Computed values

compound, symmetry, case, theory, remark, result
monoclinic HfO2, P21/c, vacancy of Hf next to interstitial Li, hybrid DFT (HSE06), the atom fills the vacancy, metastable transition level above valence band (-2/-3) 1.37 eV; metastable transition level below conduction band (-2/-3) 4.32 eV
monoclinic ZrO2, P21/c, La on Zr's site next to La on Zr's site, DFT (r2SCAN), -, metastable transition level above valence band (-1/-2) 0.32 eV